- rhombohedral SnPdNi₃Ag (space group R3m, no. 160): PET-OMat-S (machine-learned potential) formation energy 0.00 eV per atom
- trigonal Sn₂AuCo₃ (space group P3̄m1, no. 164): MACE-MPA-0 (machine-learned potential) formation energy 0.08 eV per atom
- tetragonal Co₆BaAs₄ (space group I4/mmm, no. 139): r2SCAN meta-GGA formation energy -0.28 eV per atom
- tetragonal Ni₇Pt₂Fe₃ (space group P4̄m2, no. 115): r2SCAN meta-GGA formation energy -0.19 eV per atom